Calculated properties

Task: estimate the DFT (PBE) result for a neutral Al-on-Ga antisite defect in ordered Ga<sub>0.5</sub>Al<sub>0.5</sub>Sb (space group R3m) (28-atom cell).
Answer: average nearest-neighbor outward relaxation at the defect site 0.002 Å and maximum atomic displacement in the host lattice 0.003 Å

Q: What does r2SCAN+D3(BJ) give for a neutral S-on-Ge antisite defect (next to 6 Se) in GeSSe (space group P-3m1) (54-atom cell)?
A: The average nearest-neighbor outward relaxation at the defect site is 0.001 Å and the maximum atomic displacement in the host lattice is 0.033 Å.

Task: estimate the DFT (PBE) result for a neutral Pt-on-Cu antisite defect in L1₁-ordered PtCu (32-atom cell).
Answer: average nearest-neighbor outward relaxation at the defect site 0.025 Å and maximum atomic displacement in the host lattice 0.050 Å

Task: estimate the DFT (PBEsol) result for a neutral N vacancy (next to 3 Al, 1 In and 2 Sc) in ScInAl<sub>2</sub>N<sub>4</sub> (space group P2/m) (32-atom cell).
Answer: average nearest-neighbor outward relaxation at the defect site 0.052 Å and maximum atomic displacement in the host lattice 0.285 Å

Task: estimate the DFT-LDA result for a neutral Ti vacancy in ZrTiN2 (space group R-3m) (32-atom cell).
Answer: average nearest-neighbor outward relaxation at the defect site 0.091 Å and maximum atomic displacement in the host lattice 0.104 Å

Q: What does DFT (PBE) give for a neutral Hg vacancy (site 1 of 2) in Mg<sub>2</sub>Cd<sub>3</sub>Hg<sub>3</sub>Se<sub>8</sub> (space group P222) (32-atom cell)?
A: The average nearest-neighbor outward relaxation at the defect site is -0.159 Å and the maximum atomic displacement in the host lattice is 0.176 Å.

Q: What does DFT (PBEsol) give for a neutral Ta vacancy in Li<sub>2</sub>TaNbO<sub>6</sub> (space group R3) (40-atom cell)?
A: The average nearest-neighbor outward relaxation at the defect site is 0.325 Å and the maximum atomic displacement in the host lattice is 0.532 Å.

Q: What does PBE+D3(BJ) give for a neutral Te vacancy in ordered ZrS<sub>1.5</sub>Te<sub>0.5</sub> (space group P3m1) (24-atom cell)?
A: The average nearest-neighbor outward relaxation at the defect site is 0.030 Å and the maximum atomic displacement in the host lattice is 0.032 Å.

Q: What does DFT (PBE) give for a neutral Si vacancy in Si<sub>4</sub>GeC<sub>3</sub> (space group P-43m) (32-atom cell)?
A: The average nearest-neighbor outward relaxation at the defect site is -0.420 Å and the maximum atomic displacement in the host lattice is 1.734 Å.

Task: estimate the DFT (PBE) result for a neutral P vacancy in CaGa2P2 (space group P63/mmc) (30-atom cell).
Answer: average nearest-neighbor outward relaxation at the defect site -0.244 Å and maximum atomic displacement in the host lattice 0.244 Å

Q: What does DFT (r2SCAN) give for a neutral Sr vacancy in SrCuSb (space group P6<sub>3</sub>/mmc) (24-atom cell)?
A: The average nearest-neighbor outward relaxation at the defect site is -0.020 Å and the maximum atomic displacement in the host lattice is 0.068 Å.

Task: estimate the rev-vdW-DF2 result for a neutral Sb-on-Bi antisite defect in GeBi<sub>2</sub>Sb<sub>2</sub>Te<sub>7</sub> (space group P-3m1) (36-atom cell).
Answer: average nearest-neighbor outward relaxation at the defect site -0.047 Å and maximum atomic displacement in the host lattice 0.063 Å

Task: estimate the DFT (PBEsol) result for a neutral Ni vacancy in PdNiSi4 (space group R-3m) (24-atom cell).
Answer: average nearest-neighbor outward relaxation at the defect site -0.055 Å and maximum atomic displacement in the host lattice 0.342 Å

Task: estimate the DFT (PBEsol) result for a neutral Ge vacancy (site 3 of 3) in SiGe<sub>3</sub>N<sub>4</sub>O<sub>2</sub> (space group P1) (30-atom cell).
Answer: average nearest-neighbor outward relaxation at the defect site -0.014 Å and maximum atomic displacement in the host lattice 0.346 Å

Q: What does DFT (PBEsol) give for a neutral Ti-on-Nb antisite defect in TiNbRu<sub>4</sub>Al<sub>2</sub> (space group R-3m) (32-atom cell)?
A: The average nearest-neighbor outward relaxation at the defect site is -0.009 Å and the maximum atomic displacement in the host lattice is 0.019 Å.

Q: What does DFT (PBEsol) give for a neutral Ga-on-As antisite defect in Ga<sub>2</sub>NAs (space group P3m1) (36-atom cell)?
A: The average nearest-neighbor outward relaxation at the defect site is -0.015 Å and the maximum atomic displacement in the host lattice is 0.153 Å.

Q: What does DFT (PBE) give for a neutral Ni vacancy (next to 4 Fe, 4 Ni and 4 Pt) in Fe2Pt3Ni3 (space group P-4m2) (32-atom cell)?
A: The average nearest-neighbor outward relaxation at the defect site is -0.018 Å and the maximum atomic displacement in the host lattice is 0.044 Å.

Q: What does DFT (PBEsol) give for a neutral Mo-on-W antisite defect in ordered W<sub>0.5</sub>Mo<sub>0.5</sub>Si<sub>2</sub> (space group Cmme) (36-atom cell)?
A: The average nearest-neighbor outward relaxation at the defect site is -0.003 Å and the maximum atomic displacement in the host lattice is 0.004 Å.

Q: What does DFT (PBEsol) give for a neutral Al vacancy (next to 7 Al and 5 Ni) in Ni3Al5 (space group C2/m) (32-atom cell)?
A: The average nearest-neighbor outward relaxation at the defect site is -0.043 Å and the maximum atomic displacement in the host lattice is 0.850 Å.

Task: estimate the DFT (PBEsol) result for a neutral N vacancy (site 4 of 4) in ordered In<sub>0.75</sub>Ga<sub>0.25</sub>N (space group P3m1) (32-atom cell).
Answer: average nearest-neighbor outward relaxation at the defect site -0.071 Å and maximum atomic displacement in the host lattice 0.082 Å

Q: What does DFT (PBEsol) give for a neutral C vacancy (site 1 of 3) in moissanite-6H (SiC) (48-atom cell)?
A: The average nearest-neighbor outward relaxation at the defect site is 0.035 Å and the maximum atomic displacement in the host lattice is 0.060 Å.

Q: What does DFT (PBEsol) give for a neutral Si vacancy (next to 3 Ge and 1 Si) in Si<sub>3</sub>GeSn<sub>2</sub> (space group P3m1) (24-atom cell)?
A: The average nearest-neighbor outward relaxation at the defect site is -0.546 Å and the maximum atomic displacement in the host lattice is 1.916 Å.

Task: estimate the PBE+D3(BJ) result for a neutral Zr vacancy in Hf2ZrSe3Te3 (space group P3m1) (36-atom cell).
Answer: average nearest-neighbor outward relaxation at the defect site 0.061 Å and maximum atomic displacement in the host lattice 0.377 Å

Task: estimate the DFT (PBEsol) result for a neutral Sb vacancy (site 2 of 2) in Ge<sub>2</sub>BiSbTe<sub>5</sub> (space group P1) (36-atom cell).
Answer: average nearest-neighbor outward relaxation at the defect site 0.011 Å and maximum atomic displacement in the host lattice 0.579 Å

Q: What does DFT (PBEsol) give for a neutral Ni vacancy in CoNiAl (space group P3m1) (27-atom cell)?
A: The average nearest-neighbor outward relaxation at the defect site is -0.017 Å and the maximum atomic displacement in the host lattice is 0.073 Å.

Q: What does PBE+D3(BJ) give for a neutral Ge-on-Tl antisite defect in TlGaGe<sub>2</sub>Te<sub>2</sub> (space group R3m) (24-atom cell)?
A: The average nearest-neighbor outward relaxation at the defect site is -0.139 Å and the maximum atomic displacement in the host lattice is 0.199 Å.

Task: estimate the DFT (PBE) result for a neutral Al-on-In antisite in InGaAlAs3 (space group P3m1) (24-atom cell).
Answer: average nearest-neighbor outward relaxation at the defect site -0.136 Å and maximum atomic displacement in the host lattice 0.165 Å

Task: estimate the DFT (PBE) result for a neutral O vacancy (site 6 of 8) in Sn4Si3GeO16 (space group Imm2) (24-atom cell).
Answer: average nearest-neighbor outward relaxation at the defect site 0.015 Å and maximum atomic displacement in the host lattice 0.669 Å

Q: What does DFT (PBEsol) give for a neutral Pd vacancy (next to 10 Ni and 2 Pd) in PdNi (space group C2/m) (24-atom cell)?
A: The average nearest-neighbor outward relaxation at the defect site is -0.051 Å and the maximum atomic displacement in the host lattice is 0.092 Å.

Task: estimate the DFT (PBEsol) result for a neutral Ru-on-Al antisite defect in RuAl (space group R-3m) (under -1.5% of biaxial strain in the (111) plane, 32-atom cell).
Answer: average nearest-neighbor outward relaxation at the defect site -0.002 Å and maximum atomic displacement in the host lattice 0.025 Å

Task: estimate the rev-vdW-DF2 result for a neutral Pb vacancy in PbSnZnSe<sub>3</sub> (space group P3m1) (24-atom cell) (remark: doubtful: the cells may differ in a second way, such as a distortion that only some of them made, so their differences needn't come from the stated change).
Answer: average nearest-neighbor outward relaxation at the defect site 0.095 Å and maximum atomic displacement in the host lattice 0.747 Å

Task: estimate the DFT (r2SCAN) result for a neutral Hg-on-Se antisite defect in Hg<sub>3</sub>Zn<sub>2</sub>CdS<sub>3</sub>Se<sub>3</sub> (space group P31m) (36-atom cell).
Answer: average nearest-neighbor outward relaxation at the defect site 0.060 Å and maximum atomic displacement in the host lattice 1.064 Å